Calculated properties

Within r2SCAN+rVV10, a superlattice of alternating (100) layers of anatase TiO2 and SnO2 (repeating sequence of 3 then 1 cation planes, unstressed cell) (remark: not checked against measurements) is found to have an energy relative to 0.75 anatase TiO2 + 0.25 rutile SnO2 of 140.4 meV per formula unit.